Simulation summary

- Pt(001) on top of SrHfO3(001) (orthorhombic perovskite type): r²SCAN+rVV10 spacing 1.95 Å
- Ti(0001) on LaOCl(001) (matlockite structure): r²SCAN+rVV10 spacing 2.01 Å
- Pb(001) on top of YVO4(100) (zircon type): r²SCAN+rVV10 spacing 2.30 Å
- Sb(0001) on top of ZrSiO4(101) (zircon type): r²SCAN+rVV10 spacing 2.83 Å
- RuAl(110) on top of MgF2(101) (rutile type): r²SCAN+rVV10 spacing 2.15 Å
- Cd(0001) on top of In2O3(0001) (corundum structure): r²SCAN+rVV10 spacing 1.94 Å
- Cu(111) on top of BeO(10−10) (wurtzite type): r²SCAN+rVV10 spacing 2.31 Å
- Ga(010) on top of MgF2(110) (rutile type): r²SCAN+rVV10 spacing 1.94 Å
- Al3Sc(111) on top of AlN(10−10) (wurtzite type): r²SCAN+rVV10 spacing 2.17 Å
- Ba(110) on La2O3(0001) (A-type sesquioxide structure): r²SCAN+rVV10 spacing 2.57 Å
- TiAl(101) on TiSi2(111) (C49 structure): r²SCAN+rVV10 spacing 1.82 Å
- Ni(111) on ZrO2(111) (baddeleyite structure): r²SCAN+rVV10 spacing 1.57 Å
- Rh(001) on top of ZrSiO4(101) (zircon type): r²SCAN+rVV10 spacing 2.03 Å
- W(110) on top of SnO2(100) (rutile type): r²SCAN+rVV10 (remark: the interface didn't stay intact) spacing 1.28 Å
- Sb(0001) on top of SrSnO3(001) (orthorhombic perovskite type): r²SCAN+rVV10 spacing 1.78 Å
- Mo(110) on top of KTaO3(110) (cubic perovskite type): r²SCAN+rVV10 spacing 1.38 Å
- Cd(0001) on top of SrMoO4(112) (scheelite type): r²SCAN+rVV10 spacing 2.13 Å
- CoAl(110) on top of Hf-terminated SrHfO3(101) (orthorhombic perovskite type): r²SCAN+rVV10 spacing 2.09 Å
- Cr(110) on top of LaGaO3(010) (orthorhombic perovskite type): r²SCAN+rVV10 (remark: the interface didn't stay intact) spacing 1.26 Å
- Ta(110) on top of LaAlO3(10−10) (rhombohedral perovskite type): r²SCAN+rVV10 (remark: the interface didn't stay intact) spacing 1.26 Å
- Ni(111) on top of AlN(10−10) (wurtzite type): r²SCAN+rVV10 spacing 1.95 Å
- Au(111) on top of YAlO3(100) (orthorhombic perovskite type): r²SCAN+rVV10 spacing 2.25 Å
- Pt(001) on top of NaTaO3(010) (orthorhombic perovskite type): r²SCAN+rVV10 spacing 2.25 Å
- Pt(111) on HfSiO4(101) (zircon structure): r²SCAN+rVV10 spacing 2.36 Å